1. Pt7Cu2 (P-31m), Ag dopant on a Cu site, 1 in 6: LDA (remark: doubtful: it includes the strain energy of another functional's geometry) ΔE_sub 0.48 eV
2. Ti6PdIn (Pm-3), Au dopant on a Pd site, 1 in 4: r2SCAN-L (remark: doubtful: it includes the strain energy of another functional's geometry) ΔE_sub -0.14 eV
3. A15 triniobium germanide, Gd dopant on a Nb site, 1 in 24: PBEsol ΔE_sub 1.22 eV
4. TaNi9Sb2 (P4/mmm), W dopant on a Ta site, 1 in 4: PBEsol ΔE_sub 1.36 eV
5. PtCu3 (Pm-3m), Fe substituting for Cu, 1 in 24: LDA (remark: doubtful: it includes the strain energy of another functional's geometry) ΔE_sub 0.39 eV
6. SrPb2Te3 (C2/m), In dopant on a Pb site, 1 in 10: HSE06 ΔE_sub 0.79 eV
7. TiNi5Si (P4/mmm), Fe dopant on a Ni site (12-fold site), 1 in 20: MACE-MPA-0 (machine-learned potential) ΔE_sub 0.64 eV
8. TaRuPd2 (P4/mmm), Hf dopant on a Ta site, 1 in 8: vdW-DF3-opt1 (remark: doubtful: it includes the strain energy of another functional's geometry) ΔE_sub -0.98 eV
9. Ti2Ga (I4/mmm), Sn dopant on a Ga site, 1 in 9: MACE-MPA-0 (machine-learned potential) ΔE_sub 0.30 eV
10. TiS3 (P21/m), Au substituting for Ti, 1 in 8: r2SCAN+rVV10 ΔE_sub 6.15 eV
11. InGa3Al2N6 (P3m1), Cd dopant on a Ga site (site 1 of 3), 1 in 12: SevenNet-l3i5+D3(BJ) (machine-learned potential) ΔE_sub 3.14 eV
12. Ag2TeSe4 (Pbam), vanadium dopant on a Te site, 1 in 4: PBEsol ΔE_sub -1.87 eV
13. Ba2IrAgN (P4/mmm), P dopant on a N site, 1 in 6: PBEsol ΔE_sub 0.75 eV
14. AgBiF5 (C2/c), Au dopant on an Ag site, 1 in 4: WC (remark: doubtful: it includes the strain energy of another functional's geometry) ΔE_sub 0.98 eV
15. elpasolite-type K2LiFeF6 (Fm-3m), Cl substituting for F, 1 in 24: r2SCAN-L (remark: doubtful: it includes the strain energy of another functional's geometry) ΔE_sub 2.59 eV
16. Ti2Ag (I4/mmm), Cu dopant on an Ag site, 1 in 9: r2SCAN+SOC (remark: doubtful: it includes the strain energy of another functional's geometry) ΔE_sub 0.02 eV